Task: estimate the GGA-PBEsol result for Ta substituting for V in α-Sr2VO4 (I4/mmm) (1 in 5).
Answer: density of electronic states g(E) within roughly 0.4 eV on either side of the Fermi level 0.247 states/eV per atom, near-EF spin polarization 75.35 %, total spin magnetic moment of the cell 4.281 μB and largest on-site spin moment 0.810 μB